Computed values

At the r2SCAN level, the (111) face of orthorhombic hafnium digermanide (Fddd, orthorhombic) shows a surface formation energy of 1.2 J/m². According to r2SCAN, the (102) face of orthorhombic Co₃Ge₂Mn₂SiV (Amm2, orthorhombic) has a surface formation energy of 1.8 J/m².